non-polar orthorhombic (Pbcn) ZrO2 with Sc on 12.5% of the cation sites and Ta on 12.5% of the cation sites, stress-free, one quasi-random Zr24Sc4Ta4O64 cell / r²SCAN (remark: not checked against measurements) / shortest axis of the pseudocubic unit cell 4.938 Å / second-longest pseudocubic lattice parameter 5.214 Å / longest pseudocubic lattice constant 5.719 Å
single gas-phase pair of neutral F and Cl atoms, most stable electronic state found, E = 0 for the dissociated atoms / scalar-relativistic r2SCAN (remark: not checked against measurements) / energy relative to the separated atoms at R = 0.35 Å 1005.8 eV / energy relative to the separated atoms at R = 0.4 Å 728.5 eV / energy relative to the separated atoms at R = 0.45 Å 547.5 eV / energy relative to the separated atoms at R = 0.5 Å 421.5 eV / energy relative to the separated atoms at R = 0.6 Å 243.5 eV / energy relative to the separated atoms at R = 0.7 Å 134.2 eV